{"formula": "monoclinic HfO2", "case": "complex formed by barium incorporated on the hafnium sublattice and nitrogen incorporated on the oxygen sublattice (Ba_Hf–N_O), charge +2, spin 1/2, on the O site with 3 Hf at a mean 2.08 Å, about C1 symmetry, nucleus: O with 3 Hf at 2.10 to 2.16 Å, 2.65 Å from the atom with the most spin", "xc": "HSE", "a_iso(¹⁷O) [MHz]": -3.13, "uniaxial hyperfine constant b of the oxygen-17 nucleus (A∥ = a + 2b) [MHz]": -2.83, "quadrupolar coupling constant χ of oxygen-17 [MHz]": 1.20, "asymmetry parameter η": 0.58, "site spin magnetisation (Voronoi-cell integration) [electrons]": 0.015, "local p-channel spin population (PAW-sphere projection) [electrons]": 0.012}